## ordered ZnS₀.₂Te₀.₈ (I4̄, no. 82)
HSE06 results
elastic Debye temperature: 243.7 K